DFT results

compound; space group; theory; net spin moment [μB/atom]
Na2PtH2F8; C2/m; r2SCAN; 0.00
La2Al4O9; Pbam; HSE06; 0.00